Simulation summary

Within MACE-MPA-0 (machine-learned potential), InNbC2 (P3m1) (P3m1 order with 12% unlike pairs) is found to have a configurational energy (P63mc ordering taken as zero) of 20.64 meV/atom.
ZrSiC<sub>2</sub> (P3m1) (P3m1 ordered phase, 25% dissimilar pairs) was studied in WC (remark: doubtful: it includes the strain energy of another functional's geometry), where its configurational energy (P63mc ordering taken as zero) equals -62.40 meV/atom.
Within DFT (r2SCAN), TiCrAlC (P3m1) (P3m1 order with 33% unlike pairs) (remark: doubtful: it includes the strain energy of another functional's geometry) is found to have a configurational energy (P63mc ordering taken as zero) of 10.62 meV/atom.
GaAl2N3 (P3m1) (P3m1 order with 17% unlike pairs) was studied in PBEsol+D3(BJ) (remark: doubtful: it includes the strain energy of another functional's geometry), where its configurational energy (P63mc ordering taken as zero) equals -0.383 meV/atom.
TaSSe (P-6m2) was studied in SevenNet-0 (machine-learned potential) (remark: doubtful: it includes the strain energy of another functional's geometry), where its configurational energy (P63mc ordering taken as zero) equals -0.298 meV/atom.
HgMgSe<sub>2</sub> (P3m1) (P3m1 ordered phase, 12% dissimilar pairs) was studied in RPBE (remark: doubtful: it includes the strain energy of another functional's geometry), where its configurational energy (P63mc ordering taken as zero) equals -7.336 meV/atom.
WSeTe (P-6m2) was studied in PBE+D3(BJ), where its configurational energy (P63mc ordering taken as zero) equals 4.696 meV/atom.
SnSiC<sub>2</sub> (P3m1) (P3m1 ordered phase, 12% dissimilar pairs) was studied in DFT (PBEsol) (remark: doubtful: it includes the strain energy of another functional's geometry), where its configurational energy (P63mc ordering taken as zero) equals 27.62 meV/atom.
Within RPBE, TaSiC2 (P3m1) (P3m1 order with 38% unlike pairs) (remark: doubtful: it includes the strain energy of another functional's geometry) is found to have a configurational energy (P63mc ordering taken as zero) of -38.43 meV/atom.
Within DFT (PBEsol), TiSiC<sub>2</sub> (P3m1) (P3m1 ordered phase, 12% dissimilar pairs) is found to have a configurational energy (P63mc ordering taken as zero) of -56.63 meV/atom.